DFT results

Calculations on the MgAg2TeSe4 (110) surface (No. 74) (film 13.9 angstroms in thickness) with HSE06 hybrid DFT yield an electronic DOS in a window of about ±0.2 eV centered on the Fermi energy of 0.215 states/eV per atom. With DFT (PBEsol), we obtain for PdSn4 (P4/nbm) an electronic DOS in a window of about ±0.2 eV centered on the Fermi energy of 0.441 states/eV per atom.